Calculated properties

B3LYP-D4/C-PCM with 12 explicit outer waters gives the neutral complex [TiCl3(OH)(H2O)2] in water (octahedral, S = 0) an average Ti–Cl bond length of 2.391 Å, an average titanium–hydroxide bond distance of 1.744 Å, an average Ti–OH₂ bond length of 2.080 Å, a number of hydrogen bonds donated to outer-sphere water molecules of 5 and a number of HOH···solute hydrogen bonds from the outer waters of 4. B3LYP-D4/C-PCM with 12 explicit outer waters gives [TiCl2(H2O)4]²⁺ dissolved in water (octahedral, S = 0) an average Ti–Cl bond length of 2.260 Å, an average Ti–OH₂ bond length of 2.026 Å, a number of hydrogen bonds donated to outer-sphere water molecules of 7 and a number of HOH···solute hydrogen bonds from the outer waters of 1. B3LYP-D4/C-PCM with 12 explicit outer waters gives [TiCl(OH)(H2O)4]²⁺ dissolved in water (octahedral, S = 0) an average Ti–Cl bond length of 2.300 Å, an average titanium–hydroxide bond distance of 1.773 Å, an average Ti–OH₂ bond length of 2.043 Å, a number of hydrogen bonds donated to outer-sphere water molecules of 9 and a number of HOH···solute hydrogen bonds from the outer waters of 1.